Computed values

tetragonal HfPd5Cu2 [I4/mmm, no. 139] | PET-OMat-S (machine-learned potential) | bulk modulus K 162 GPa